Simulation summary

[RPBE//r2SCAN+rVV10] clean m-HfO2(-111), reaction Hf* + Hdmae(g) → Hf(dmae)* + H* (on O) (dmae = 2-dimethylaminoethoxide) at a top Hf atom (originally bonded to 6 O), 1.31 nm² supercell (remark: not checked against measurements): reaction energy of ligand uptake = -0.77 eV